First-principles data

Q: What does PET-OMat-S (machine-learned potential) give for Ni substituting for Ge in Mg3CuAl3Ge2 (P31m) (1 in 6)?
A: The ΔE_sub is -0.42 eV.

Task: estimate the r²SCAN result for the point defect Bi_{Ag} (site 1 of 2) in silver tetrathiophosphate (Ag3PS4) (No. 31) (1/12 substitution).
Answer: ΔE_sub 0.92 eV